Computed values

DFT (r2SCAN) predicts that the (100) surface of Ga3NP2 (I-4m2) (5.5 Å film) has an absorbed-to-incident intensity ratio I_abs/I0 at 589 nm (free-standing film) of 2.506 % and an absorbed-to-incident intensity ratio I_abs/I0 at 193 nm (free-standing film) of 15.28 %. DFT-PBEsol predicts that a film with its surfaces parallel to the (110) planes of GaN (about 8 Å thick, with Al for the outermost Ga) has an absorbed-to-incident intensity ratio I_abs/I0 at 589 nm (free-standing film) of 4.127 % and an absorbed-to-incident intensity ratio I_abs/I0 at 193 nm (free-standing film) of 19.03 %.